Calculated properties

elementary step SiH4* → SiH3* + H* on (CH3)3CN-covered Mo(110) with 1.7 preadsorbed (CH3)3CN per nm², 1.75 nm² surface supercell
functional: r²SCAN+rVV10//rev-vdW-DF2
remark: the same calculation in rev-vdW-DF2 missed its lab check on clean surfaces' barriers; no saddle was found on the path
energy of the highest point on the proposed path relative to the gas-phase reactant: -2.92 eV